Calculated properties

Calculations on the (101̄1) surface of rhombohedral LaPdPt₂ in R3̄m, No. 166 with DFT (PBEsol) yield an electron work function of 3.2 eV.